First-principles data

The (110) facet of strontium aluminum niobate (Sr$_2$AlNbO$_6$) (space group Fm-3m) was studied in r2SCAN+rVV10, where its surface energy equals 1.70 J/m².
Within r2SCAN, the (310) surface of Hf3C2O (space group C2/m) is found to have a surface energy of 1.81 J/m².
The (10-1) facet of potassium orthostannate (K$_4$SnO$_4$) (space group P-1) was studied in r2SCAN, where its surface energy equals 0.38 J/m².
Within r2SCAN, the (10-11) surface of CaMg2F6 (space group P-31m) is found to have a surface energy of 0.66 J/m².
Within r2SCAN+rVV10, DySbTe$_3$(01-18) surface (space group R3m) is found to have a surface energy of 0.47 J/m².
Within r2SCAN, the (100) surface of Zn2SnS4 (space group I-42m) is found to have a surface energy of 0.43 J/m².
alpha-magnesium bismuthide(10-11) surface (space group P-3m1) was studied in r2SCAN+rVV10, where its surface energy equals 0.58 J/m².
Within r2SCAN, Sc$_4$CoPt(310) surface (space group I422) is found to have a surface energy of 1.45 J/m².
Zn$_3$BeSe$_4$(110) surface (space group I-42m) was studied in r2SCAN, where its surface energy equals 0.45 J/m².
Within r2SCAN+rVV10, Ga$_4$SnSb$_2$Se(101) surface (space group I-42m) is found to have a surface energy of 0.72 J/m².
Y$_3$Mg$_5$(010) surface (space group Cmmm) was studied in r2SCAN, where its surface energy equals 0.98 J/m².
Within r2SCAN, Hf$_3$P(121) surface (space group P4$_2$/n) is found to have a surface energy of 2.14 J/m².
CaNiSn$_3$(111) surface (space group Cmmm) (ISPIN = 1) was studied in r2SCAN, where its surface energy equals 0.84 J/m².
ordered Ga$_{0.25}$Al$_{0.75}$(111) surface (space group Pm-3m) was studied in r2SCAN+rVV10, where its surface energy equals 0.92 J/m².
Within r2SCAN+rVV10, the (100) surface of Ga5As3Te3 (space group Pmm2) is found to have a surface energy of 0.63 J/m².
Within r2SCAN, the (0001) surface of LiTbSe2 (space group R-3m) is found to have a surface energy of 0.31 J/m².